RuCsO3 (P21/c, no. 14)
functional: HSE
remark: not the ground state; doubtful
highest spin magnetic moment among all atomic sites: 0.652 μ_B

InBiO4 (Cmcm), on the lattice of InVO4
functional: mBEEF
theoretical minimum direct energy gap: 0.626 eV

Sr4MgO5 (I4/mmm)
functional: r²SCAN
atomic volume: 16.0 Å³ per atom

Kr (Fm-3m, no. 225)
functional: DFT-LDA
directional harmonic mean hole mass ⟨1/mh*⟩⁻¹: 1.358 m_e
G_VRH: 3.22 GPa
VRH-averaged elastic modulus E: 8.34 GPa
elastic tensor component C11: 9.42 GPa
elastic tensor component C12: 5.58 GPa

URuGa (P-62m), +2.25% uniaxial strain along [0001]
functional: GGA-PBEsol
unit cell dimension a: 6.615 Å
lattice constant c: 4.155 Å
ρ_calc: 12.94 g/cm3
average nearest-neighbor distance: 2.668 Å
minimum first-shell distance around Ga: 2.593 Å
longest center-to-vertex distance in the Ga coordination polyhedron: 3.209 Å
measured: unstrained URuGa (Fe2P type, P-62m): a = 7.076 Å

Rb2TeO2F4 (I4/m, no. 87)
functional: HSE
reflectance (589 nm): 3.501 %
refractive index at 589 nm: 1.460
optical extinction coefficient at a wavelength of 589 nm: 0.000
refractive index at 193 nm: 1.647

Mo3Ta4 (I4/mmm, no. 139), -2% [100] uniaxial strain
functional: r²SCAN
electronic density of states near the Fermi level (within about 0.2 eV): 0.783 states/eV per atom
ΔE vs. the undeformed cell: 4.927 meV atom⁻¹
σ (uniaxial, tension positive): -5.242 GPa

TiPbBaSe4 (P21/m, no. 11)
functional: SevenNet-0 (machine-learned potential)
E_form: -1.26 eV per atom

Sn2ZrS6 (P-3m1, no. 164)
functional: r²SCAN+D3(BJ)
electron effective mass m*: 0.67 m_e

MoTa3N2 (P3m1, no. 156), -3% isotropic strain within the (0001) plane
functional: HSE
theoretical band gap: 0.00 eV

IrBaSiO6 (P312, no. 149), shear strain of +4.5% between the [0001] and [11-20] directions
functional: rev-vdW-DF2
net spin moment: 0.17 μ_B/atom

Cs2MoI3Br3 (P-3m1), -2% biaxial strain in the (0001) plane
functional: LDA+SOC
net spin moment: 0.22 μ_B/atom

PtMoTiSi3 (Amm2, no. 38)
functional: GGA-PBEsol
atomic volume: 14.3 Å³ per atom

AlOs3 (Fm-3m, no. 225)
functional: TM
electronic density of states near the Fermi level (within about 0.2 eV): 1.023 states/eV per atom
mean magnitude of the group velocity on the Fermi surface: 2.622 10⁵ m/s

Pb3SeTe2 (I4/mmm), at 3 GPa
functional: GGA-PBEsol
atomic volume: 30.1 Å³ per atom

Na6BaP (R-3m, no. 166)
functional: LAK
remark: doubtful: it includes the strain energy of another functional's geometry
E_form: -0.11 eV per atom